Calculated properties

## Pt$_{3}$Al$_{3}$Co$_{2}$Rh$_{4}$ (space group #65), (2+2) SL
SevenNet-l3i5 (machine-learned potential) results
cell volume per atom: 14 Å³ per atom

## Lu2BiO2 (space group I4/mmm)
HSE results
computed electronic band gap: 0.0 eV
experiment: band gap 0 eV (ThCr2Si2 type, a metal, no gap)

## NiCo$_{2}$Ru$_{3}$ (space group #156)
r²SCAN results
N(E) within ~0.4 eV of E$_{F}$: 0.869 states/eV per atom
spin polarization ratio near the Fermi energy: -33.20 %
largest single-site spin moment (m$_{max}$): 1.943 μ_B

## L12 PtNi3 (space group Pm-3m)
PBEsol+DMFT results
maximum dynamically screened moment of a d shell in the paramagnetic state: 0.309 μ_B
maximum short-time (τ = 0) d-shell moment: 1.053 μ_B
mass enhancement m*/m: 1.952